{"compound": "solid Mo(C5Me5)(CH2SiMe3)O2 (CH2SiMe3 has SMILES C[Si](C)(C)[CH2-])", "system": "molecular crystal, space group Pnma, 4 formula units per primitive cell, hypothetical packing copied from the W analogue", "method": "rev-vdW-DF2", "mean Mo-O bond length [Å]": 1.732, "mean Mo-C bond length [Å]": 2.392, "shortest intermolecular H-H contact [Å]": 2.08, "shortest intermolecular C-H contact [Å]": 2.65, "shortest intermolecular O-H contact [Å]": 2.55, "shortest intermolecular Mo-C contact [Å]": 3.99}